CsYbSe₂ in P6₃/mmc, at a temperature of 300 K
functional: r2SCAN+rVV10
lattice thermal conductivity within one 100 nm grain (a): 2.3 W/(m K)
lattice thermal conductivity within one 100 nm grain (b): 2.3 W/(m K)
lattice thermal conductivity within one 100 nm grain (c): 1.4 W/(m K)

ordered WTe₁.₅Se₀.₅ in Pm, at a temperature of 300 K
functional: r2SCAN+rVV10
remark: metallic, and in good metals electrons carry most of the heat; the lattice part leaves out scattering by electrons, so may be too high
lattice thermal conductivity within one 100 nm grain (a): 7.9 W/(m K)
lattice thermal conductivity within one 100 nm grain (b): 5.7 W/(m K)
lattice thermal conductivity within one 100 nm grain (c): 0.35 W/(m K)

Mn₂SiO₄ in Pnma, at a temperature of 300 K
functional: r2SCAN+U
lattice thermal conductivity within one 100 nm grain (a): 1.8 W/(m K)
lattice thermal conductivity within one 100 nm grain (b): 3.5 W/(m K)
lattice thermal conductivity within one 100 nm grain (c): 3.5 W/(m K)

ordered Zr₀.₅Ti₀.₅O₂ in P2/c, at a temperature of 600 K
functional: r2SCAN
lattice thermal conductivity within one 100 nm grain (a): 3.3 W/(m K)
lattice thermal conductivity within one 100 nm grain (b): 2.7 W/(m K)
lattice thermal conductivity within one 100 nm grain (c): 3.8 W/(m K)

YAsO₃ in R3m, at a temperature of 600 K
functional: r2SCAN
lattice thermal conductivity within one 100 nm grain (a): 3.0 W/(m K)
lattice thermal conductivity within one 100 nm grain (b): 3.0 W/(m K)
lattice thermal conductivity within one 100 nm grain (c): 1.9 W/(m K)

MgPt₃O₆ in Cmmm, at a temperature of 300 K
functional: r2SCAN
lattice thermal conductivity within one 100 nm grain (a): 13 W/(m K)
lattice thermal conductivity within one 100 nm grain (b): 11 W/(m K)
lattice thermal conductivity within one 100 nm grain (c): 20 W/(m K)

Rb2Cu2TiS4 in P42/mcm, at 600 K
functional: r2SCAN
lattice thermal conductivity within one 100 nm grain (a): 0.96 W/(m K)
lattice thermal conductivity within one 100 nm grain (b): 0.96 W/(m K)
lattice thermal conductivity within one 100 nm grain (c): 0.56 W/(m K)

CaZrRuO6 in P-31c, at 300 K
functional: r2SCAN
lattice thermal conductivity within one 100 nm grain (a): 2.2 W/(m K)
lattice thermal conductivity within one 100 nm grain (b): 2.2 W/(m K)
lattice thermal conductivity within one 100 nm grain (c): 1.6 W/(m K)

Cs₄Au₆S₅ in P31m, at a temperature of 300 K
functional: r2SCAN+rVV10
lattice thermal conductivity within one 100 nm grain (a): 0.49 W/(m K)
lattice thermal conductivity within one 100 nm grain (b): 0.49 W/(m K)
lattice thermal conductivity within one 100 nm grain (c): 0.34 W/(m K)

Si₂BP in I4̄2d, at a temperature of 600 K
functional: r2SCAN
lattice thermal conductivity within one 100 nm grain (a): 29 W/(m K)
lattice thermal conductivity within one 100 nm grain (b): 29 W/(m K)
lattice thermal conductivity within one 100 nm grain (c): 26 W/(m K)

Ag₂MgSnS₄ in I4̄, at a temperature of 300 K
functional: r2SCAN
lattice thermal conductivity within one 100 nm grain (a): 0.60 W/(m K)
lattice thermal conductivity within one 100 nm grain (b): 0.60 W/(m K)
lattice thermal conductivity within one 100 nm grain (c): 0.54 W/(m K)

chalcopyrite ZnGeSb₂, at a temperature of 600 K
functional: r2SCAN+rVV10
lattice thermal conductivity within one 100 nm grain (a): 3.8 W/(m K)
lattice thermal conductivity within one 100 nm grain (b): 3.8 W/(m K)
lattice thermal conductivity within one 100 nm grain (c): 3.5 W/(m K)

In2Se3 in Cc, at 300 K
functional: r2SCAN+rVV10
lattice thermal conductivity within one 100 nm grain (a): 1.6 W/(m K)
lattice thermal conductivity within one 100 nm grain (b): 1.1 W/(m K)
lattice thermal conductivity within one 100 nm grain (c): 1.7 W/(m K)

LaHO in P4/nmm, at 600 K
functional: r2SCAN
lattice thermal conductivity within one 100 nm grain (a): 3.8 W/(m K)
lattice thermal conductivity within one 100 nm grain (b): 3.8 W/(m K)
lattice thermal conductivity within one 100 nm grain (c): 3.1 W/(m K)

ordered CdGe₀.₅Si₀.₅As₂ in I4̄, at a temperature of 300 K
functional: r2SCAN+rVV10
lattice thermal conductivity within one 100 nm grain (a): 3.0 W/(m K)
lattice thermal conductivity within one 100 nm grain (b): 3.0 W/(m K)
lattice thermal conductivity within one 100 nm grain (c): 2.4 W/(m K)

AgZnRhF6 in P-31c, at 300 K
functional: r2SCAN
lattice thermal conductivity within one 100 nm grain (a): 1.8 W/(m K)
lattice thermal conductivity within one 100 nm grain (b): 1.8 W/(m K)
lattice thermal conductivity within one 100 nm grain (c): 0.85 W/(m K)